Computed values

the gas-phase dissociative electron attachment e⁻ + AlH2(NMe2) → AlH2⁻ + NMe2 was studied in r²SCAN-D4//ωB97X-D3(BJ) (remark: not checked against measurements), where its thermochemical threshold at 0 K equals 2.84 eV.
Within LAK + Boltzmann transport with a constant mean free path, Hg1 P1 Pd5 (space group P4/mmm) (r2SCAN-optimized geometry) (remark: not checked against measurements) is found to have a transverse Lorentz-force magnetoresistance Δρ/ρ (mean over three axes, B × MFP = 100 T nm) of 1.4 %, a transverse Lorentz-force magnetoresistance Δρ/ρ (mean over three axes, B × MFP = 1000 T nm) of 43 %, a relative resistivity change from orbital motion in a longitudinal magnetic field, averaged over three axes at Bℓ = 100 T nm of 0.71 % and a relative resistivity change from orbital motion in a longitudinal magnetic field, averaged over three axes at Bℓ = 1000 T nm of 17 %.